ZrNbMoRu (F-43m); TM; DOS within ~0.2 eV of EF: 0.816 states/eV per atom; Fermi-surface average of vF: 4.043 10⁵ m/s
rhombohedral CGeSi3 (R3m, rhombohedral); HSE06; DOS within ~0.2 eV of EF: 0.057 states/eV per atom
orthorhombic Ta3Pt4Cu (Pmmm, orthorhombic); r2SCAN+SOC; DOS within ~0.2 eV of EF: 0.555 states/eV per atom
cubic Nb6RuSn (Pm-3, cubic); HSE06; DOS within ~0.2 eV of EF: 0.540 states/eV per atom
orthorhombic Zr2Zn3Ga (Pmm2, orthorhombic); HSE06; DOS within ~0.2 eV of EF: 0.351 states/eV per atom; Voigt–Reuss–Hill shear modulus: 85.78 GPa; polycrystalline Young's modulus (Hill): 205.3 GPa; VRH Poisson's ratio: 0.197; polycrystalline longitudinal sound velocity: 5.625 km s⁻¹; S-wave velocity of the polycrystalline material: 3.455 km s⁻¹
orthorhombic LaPtPdAu (Pmmm, orthorhombic); vdW-DF3-opt1; DOS within ~0.2 eV of EF: 0.281 states/eV per atom; Fermi-surface average of vF: 4.807 10⁵ m/s
rhombohedral Pb3Hg2Se2Te3 (R3m, rhombohedral); PBEsol; DOS within ~0.2 eV of EF: 0.253 states/eV per atom
tetragonal LaPtIrGe2 (I-4m2, tetragonal); PBEsol; DOS within ~0.2 eV of EF: 0.612 states/eV per atom; Voigt–Reuss–Hill shear modulus: 70.17 GPa; polycrystalline Young's modulus (Hill): 180.4 GPa; elastic constant C11: 218.6 GPa; elastic constant C12: 89.24 GPa; elastic constant C13: 108.9 GPa